{"formula": "K3TiMn2P3S(110)", "sg": "Cm, #8", "xc": "r²SCAN+rVV10", "remark": "may be polar", "surface formation energy [J m-2]": 0.65}
{"formula": "CsLiMgH4", "sg": "I4/mmm, #139", "xc": "r²SCAN", "formation enthalpy [eV per atom]": -0.29}
{"formula": "RuV2O6", "sg": "P21/c, #14", "xc": "r²SCAN+U", "atomic volume [Å³/atom]": 10.1}
{"formula": "BaLaCu2O4", "sg": "Pmma, #51", "xc": "HSE", "formation enthalpy [eV per atom]": -1.93}